First-principles data

When an inhibitor layer of CF3COOH (bound by CF3COOH + OH* → C2O2F3* + H2O) on amorphous SiO2 with 4.1 OH per nm² (1.45 nm² cell, 0.7 molecules per nm²) is calculated with r²SCAN+rVV10 (remark: one patch of a glass that a learned potential made; the slab has a lower form), the mean surface-adsorbate O-Si bond length is 1.67 Å, the mean Bader charge summed over the atoms of a molecule's largest adsorbed fragment is -0.86 e and the Δμz of the cell relative to the uninhibited surface, with z along the outward normal and positive meaning positive end outward is -0.33 e Å.